DFT-r2SCAN predicts that an O atom (bonded to 2 In and 1 Zn at 1.86 to 2.08 Å) in a-InGaZnO4 cooled at a rate of 270 × 10¹² K/s (defect-free, melt-quenched sample 2) (remark: such values missed their lab check; a learned potential made the glass) has a ¹⁷O quadrupolar coupling constant C_Q of 4.66 MHz and an electric field gradient asymmetry parameter of 0.21.